Bi$_2$InS$_4$I [C2/m] was studied in DFT (LDA) (remark: doubtful), where its reciprocal of the direction-averaged inverse hole effective mass equals 0.688 m0.